First-principles data

At the rev-vdW-DF2 level, the band of the umbrella of GeH3 bonded to Si (one mode per cell) at the reacting site after the step GeH4(g) → GeH3* + H* (at the two atoms of one dimer (bare Si and bare Si)) on bare Si(001) slab with the (2×1) reconstruction (2.4 nm² cell) (remark: the product may have lower forms) shows a vibrational frequency in the harmonic approximation of 753 cm⁻¹.

At the PBEsol level, the band of the symmetric C-H stretch of CH3 bonded to N (2 modes per cell) at the reacting site after the step O-H* + SiMe3(NMe2) → O-SiMe2(NMe2)* + CH4 on a-SiO2 (4.1 OH/nm²) (1.5 nm² cell) (remark: one small patch, and a learned potential made the glass; the product may have lower forms) shows an average bond length for the stretching mode of 1.106 Å.

At the r2SCAN on r2SCAN+rVV10 geometries level, the reaction Si-O + HF → Si-F + H-O of one molecule with one Si-O bond in amorphous-phase Si4O5N2 (at one 1.65 Å bond picked for a low product, with the attacked Si bonded to 2 O and 2 N, and the leaving O to 2 Si at an angle of 91° to the bond) (remark: not checked against measurements; a learned potential made the glass) shows an encounter complex energy relative to the infinitely separated molecule and glass of 0.02 eV.

According to rev-vdW-DF2, the reaction Pt(CH3)3(Cp)* → Pt(cyclo[CCHCHCHCH])(CH3)3* + H* on Si-terminated PtSi(011) (axes b < a < c) (remark: this method missed its lab check) has an activation energy from the adsorbed reactant of 0.64 eV and a TS energy vs. gas-phase reactant of -0.19 eV.

At the TASK level, interstitial H in the HfO2/Si(001) interface region (2.2 Å into the amorphous HfO2 from interface 1, the upper (001) face of Si against HfO2, bonded to 1 O at charge +1, bonded to 1 Hf + 1 Si at charge -1) (remark: one site in one model; shallow levels aren't counted) shows a single stable charge state over the full range of EF in the Si gap of 1 e.

According to TASK on r2SCAN geometries, ZnO:Al (P63mc, [Al] = 2.6×10²¹ cm⁻³, 6.25% of Zn sites) (periodic array of neutral dopants, at the undoped r2SCAN lattice, no spin-orbit coupling) (remark: not checked against measurements) has a Fermi energy referenced to the CBM (RBA, dopant-free host, same electron density) of 1.711 eV and a rigid-band density of states at the Fermi level of the undoped host at the same electron concentration of 3.2e+21 per eV per cm³.

At the PBEsol + non-self-consistent spin-orbit coupling on rescaled r2SCAN geometries level, Mo (space group Im-3m) (remark: not checked against measurements) shows a bulk ballistic conductance per unit area along [111] at room temperature of 1.28 ×10¹⁵ S/m².

At the ωB97X-D3(BJ) level, gaseous Bi(OH)3⁺ (doublet, cation of: trihydroxobismuth) shows a Hirshfeld charge on Bi of 1.03 e, a minimum Hirshfeld charge of any OH ligand of -0.11 e, a highest Hirshfeld charge on an OH ligand of 0.05 e, a Hirshfeld atomic spin population of bismuth of -0.02, a minimum Hirshfeld spin population ρs of an individual OH ligand of -0.01 and a highest sum of Hirshfeld atomic spin populations over one hydroxo ligand of 0.55.

According to DD-PBE0 on HSE06 geometries, a defect pair of Zn-site Mg and a Zn antisite on the Ga site in InGaZnO4 (space group P2/m, monoclinic) (Ga and Zn ordered in rows, charge 0, spin 1/2, about C1 symmetry, nucleus: In with 6 O at 2.16 to 2.21 Å, 4.61 Å from the atom with the most spin) (remark: the isotropic part lacks core polarization) has an indium-115 isotropic HFC constant of -11.9 MHz and an axial hyperfine parameter b for indium-115 (with A∥ = a + 2b) of 0.45 MHz.

According to r2SCAN+rVV10//rev-vdW-DF2, the elementary step CH3CHCH* → CH2CHCH* + H* at the Al/Ni-terminated (110) surface of NiAl (remark: the same calculation in rev-vdW-DF2 missed its lab check) has an activation energy from the adsorbed reactant of 1.28 eV.

According to r2SCAN+rVV10, the 6-cation-layer free-standing (10-10) slab of hexagonal wurtzite ZnO (P63mc) (2×1 cell, with 3 H2O taken up on each face per 34 Å² cell) (remark: not checked against measurements) has a polar displacement at the film center normalized to the bulk value (along the bulk polar direction) of 100 %, a magnitude of the in-plane relative cation–anion displacement in the middle of the slab of 0.624 Å and a magnitude of the out-of-plane cation–anion polar displacement at the film center of 0.000 Å.

According to PBE0-D3(BJ)/SMD//B3LYP-D4, Si–Si bond scission by HF2⁻ in water for the silicon model cluster Si(SiH3)2(OH)–SiH3 (1 further explicit water, etchant at 1 mol/L, associative path) (remark: this method missed its lab check; rough, as its top isn't a saddle; with so few waters the separated reactants lie too high, so the etchant seems too reactive) has a Gibbs energy of activation at 25 °C taken as the largest increase from the reactants or any preceding minimum of 83.1 kJ/mol and a base-10 logarithm of the per-bond Eyring rate in s⁻¹ at 25 °C and an etchant concentration of 1 mol L⁻¹ of -1.8.

At the RPBE on rescaled r2SCAN geometries level, a free-standing 0.68 nm thick (110) film of WSi2 (space group I4/mmm, tetragonal) (3 atomic layers) shows a N(EF) of 0.923 states/(eV atom).

According to B2GP-PLYP-D3(BJ)//ωB97X-D3(BJ), gaseous Mn(CO)5 (name: pentacarbonylmanganese) (remark: not checked against measurements) has an IE_v of 8.58 eV.

According to RPBE on rescaled r2SCAN geometries, the Mo-N pair (Mo on Cu's site and interstitial N) in Cu (space group Fm-3m) (108-site supercell, 1.84 Å apart, sharing 4 host neighbours, N beside 5 Cu) (remark: not checked against measurements) has a binding energy (positive for attraction) of 1.409 eV.

At the r2SCAN+rVV10 level, a vacuum-separated HfO2 (011) slab containing 8 cation planes and constructed from the non-centrosymmetric orthorhombic structure (space group Pca2_1) (polar axis c, in-plane lattice relaxed, with areas as cut, bare, faces named by its polarization as cut) (remark: not checked against measurements; the film left that phase as it relaxed, and what it became depends on the search) shows a mean cation q_Bader (cation layer 7 from the +P face) of 2.62 e and a mean cation q_Bader (cation layer 8 from the +P face) of 2.61 e.

According to r2SCAN, a Ga atom (bonded to 4 O; 3.03 Å from the defect) at interstitial H (charge +1; as a hydroxyl; nearest metals In at 2.6 Å, In at 2.7 Å, In at 2.7 Å, In at 3.0 Å and Ga at 3.0 Å) in In-Ga-O in the amorphous phase (In:Ga at. ratio 1:1) (remark: not checked against measurements; a learned potential made the glass; includes a lasting rearrangement of the glass; without the cell's charged background, about 0.2 eV higher per unit of positive charge; with the core hole its sign may differ) has an initial-state contribution to the Ga 1s binding energy shift from the average over Ga atoms in the defect-free film of -0.12 eV and an initial-state ΔBE(Ga 1s) vs. the same atom without the defect of -0.23 eV.

According to r2SCAN-D4/SMD//B3LYP-D4, the transformation of CH3C(O)OOH plus SiH(OH)(CH3)(SiH3) into CH3COOH plus Si(OH)2(CH3)(SiH3) under aqueous conditions (undissociated molecules at 1 mol/L in pure water, no explicit solvent) (remark: checked against only a few measurements) has a ΔG at 25 °C of -432.1 kJ/mol.

At the harmonic transition-state theory on RPBE//rev-vdW-DF2 level, the reaction IrO(MeCp)* → IrO* + (MeCp)* on Ir(111) (remark: the path may rise further; only an estimate, as no saddle converged) shows a base-10 logarithm of the forward reaction rate constant in s⁻¹ at 200 °C of 7.8, a base-10 logarithm of the forward reaction rate constant in s⁻¹ at 300 °C of 8.9, a base-10 logarithm of the forward reaction rate constant in s⁻¹ at 400 °C of 9.8 and a log10 of the site-normalized backward rate constant in s⁻¹ at unit coverages, 300 °C of 3.4.

At the a collision-limit estimate on PBE0-D3(BJ) level, the gas-phase reaction NCl3 → NCl2 + Cl (remark: not checked against measurements) shows a log10 of the upper-bound first-order rate constant (s⁻¹) in the high-pressure limit at 200 °C of 2.3, a log10 of the upper-bound first-order rate constant (s⁻¹) in the high-pressure limit at 300 °C of 4.9 and a log10 of the upper-bound first-order rate constant (s⁻¹) in the high-pressure limit at 400 °C of 6.7.

At the r2SCAN+rVV10//rev-vdW-DF2 level, the elementary step SiBrCl2* → SiCl2* + Br* on the Si-terminated (210) surface of TiSi (cell with b < c < a) (remark: the same calculation in rev-vdW-DF2 missed its lab check) shows an activation energy from the adsorbed reactant of 0.10 eV.

At the r2SCAN+rVV10//rev-vdW-DF2 level, the sublimation Al2(C7H17N2)2H4(s) → Al2(C7H17N2)2H4(g) (C7H17N2 has SMILES CN(C)CC(C)(C)C[NH-]) (molecular crystal, space group P21/c, 2 formula units per primitive cell, hypothetical packing copied from the Ga analogue) (remark: the same calculation in rev-vdW-DF2 missed its lab check on differences between like compounds) shows an electronic sublimation energy (no vibrational corrections) of 96.4 kJ/mol and a sublimation enthalpy at 298 K, estimated as the static lattice energy magnitude minus 2RT of 91.5 kJ/mol.

At the ωB97X-D3(BJ) level, the gas-phase formation of RuOClF3 and HF from RuOF4 and HCl by protonolysis shows a change in entropy from reactants to products at 298 K and 1 bar of 8.8 J/(mol K) and a ZPE contribution to the enthalpy of reaction of 3.8 kJ/mol.

At the r2SCAN+rVV10 + transition-state theory with a kT/h prefactor level, an AsGaIn≡As• centre near the interface of Al2O3 on As-terminated In0.5Ga0.5As(001) (1.4 Å into the In0.5Ga0.5As from interface 2, the lower As-terminated (001) face of In0.5Ga0.5As against Al2O3, total charge 0, reaction: As• + NH3 → As-NH2 + H) (remark: one path at one site in one model; the bonds that change differ from those named; the released atom ends up bonded, not free; the products have a lower arrangement; not checked against measurements) shows a log10(k_rev/s⁻¹) with zero-point energy correction at 125 °C of 7.2 and a log10(k_rev/s⁻¹) with zero-point energy correction at 400 °C of 9.7.

At the r2SCAN level, a Zn atom (bonded to 4 O; 2.68 Å from the defect) at interstitial H (charge -1; as a hydroxyl; nearest metals Ga at 2.5 Å, Zn at 2.7 Å, In at 2.7 Å, Zn at 3.1 Å and In at 3.2 Å) in amorphous In-Ga-Zn-O (In:Ga:Zn = 4:1:1) (remark: such values missed their lab check; a learned potential made the glass; it may ionize in a larger cell; metals trap two of the electrons, and in HSE06 such forms are almost never as stable as charge +1) shows a ⁶⁷Zn quadrupole coupling constant (C_Q) of -28.7 MHz and an EFG asymmetry parameter η of 0.42.

According to LDA, cubic zinc-blende Al0.75Sc0.25N with 2.08% of the cations substituted by Lu (stress-free, one quasi-random Al35Sc12LuN48 cell) (remark: not checked against measurements) has an energy referenced to the wurtzite polymorph of 102.8 meV per formula unit.

At the CCSD(T)//ωB97X-D3(BJ) level, the gas-phase dissociative electron attachment e⁻ + WO(OMe)2 → WO(OMe) + OCH3⁻ (remark: not checked against measurements) shows a 0 K thermochemical threshold energy of 3.43 eV.

At the PBE0-D3(BJ) level, gaseous [In(OEt)3]2 shows a dipole moment of 0.01 D, a HOMO energy level of -7.26 eV, a calculated ΔE_HOMO-LUMO of 6.05 eV, a zero-point correction of 1104.4 kJ/mol, a standard molar entropy at 298 K of 818 J/(mol K) and a harmonic frequency of the strongest IR band of 1146 cm⁻¹.

According to HSE06 on r2SCAN geometries, an O atom (bonded to 2 In and 1 Ga; 1.70 Å from the defect) at an O vacancy holding two H (charge +2; as one H on metal and a hydroxyl; the missing O was bonded to 1 In and 2 Ga; nearest metals Ga at 1.7 Å, Ga at 2.2 Å, In at 2.4 Å, In at 3.2 Å and Ga at 3.4 Å) in In-Ga-O in the amorphous phase (In:Ga at. ratio 3:1) (remark: such values missed their lab check; a learned potential made the glass; includes a lasting rearrangement of the glass; the sign means little, as η is near 1) has an oxygen-17 quadrupolar coupling C_Q of -2.59 MHz.

At the PBEsol level, Ir_4 on single-layer MoS2 (lowest form found, unreacted with the surface) (remark: the same calculation in r2SCAN+rVV10 missed its lab check; rests on an intact structure that is metastable against reacting with the surface) shows a dissociation energy for loss of one atom as an isolated adatom of 2.18 eV and an energy to split into supported clusters of 2 and 2 atoms of 2.40 eV.

At the rev-vdW-DF2//r2SCAN+rVV10 level, the removal of one surface atom as RuO2Cl2(g) on Ru(0001) precovered with 1/4 ML O in hcp hollow sites (2×2) after adsorption of 4.0 Cl atoms per nm² (1.01 nm² cell) (remark: not checked against measurements; a rebuilt layer, which a real surface needn't reach; an upper bound) shows an energy cost of removal at the easiest site found, with any ligands abstracted from the surface of 8.48 eV.

At the HSE06 ΔSCF on r2SCAN+rVV10 geometries level, an F atom (bonded to C; one of 4 alike) of intact adsorbed hexafluoroacetylacetone (enol) on bare α-Al2O3 (0001) substrate (coverage 0.73 per nm²) (remark: its lab check passed, but had no case like this; at best metastable, as a reacted form is lower; a bond of the surface opens) shows a BE(F 1s) relative to E_vac of the surface prior to adsorption (single-line experimental calibration) of 694.17 eV.